Computed values

monoclinic YAgSe2 (space group No. 12), +1% biaxial (010) strain at constant perpendicular cell length by DFT-r2SCAN => lowest ω_opt(Γ) (< 0 if imaginary) 44.45 cm^-1, orientationally averaged electronic relative permittivity εr,∞ 6.846, mean long-wavelength refractive index 2.616
rhombohedral Rb3RhF6 (space group No. 148) by DFT (LDA) => atomic volume 17 Å3/atom
rhombohedral CdGa4P4Se (space group No. 160) by PET-OMAD-S (machine-learned potential) => compression modulus 72 GPa
rhombohedral Ga5N4P (space group No. 160) by PET-MAD-S 1.6 (machine-learned potential) => ΔEf -0.5 eV per atom
TaNiSi4 (space group R-3m) by DFT-PBEsol => elastic stiffness coefficient c33 336.1 GPa, elastic stiffness coefficient c44 100.8 GPa, Hill-averaged Poisson ratio 0.303, longitudinal wave velocity of the polycrystalline aggregate 6.250 km s⁻¹, shear sound speed (polycrystalline) 3.320 km s⁻¹, ΘD (elastic) 451.5 K
cubic MgAuSb (space group No. 216) by DFT (LDA) => atomic volume 22 Å3/atom
hexagonal chromium dinitride (space group No. 194) by r2SCAN0 => computed smallest direct gap 1.364 eV
rhombohedral caesium hexafluorobromate (space group No. 166), +0.75% equibiaxial strain in (11-20) by DFT-HSE06 => computed smallest direct gap 5.342 eV